Compound & Symmetry & Method & B$_{0}$ [GPa] \\
\hline
orthorhombic Rh$_{3}$Zn$_{5}$ & Cmmm & r2SCAN & 168 \\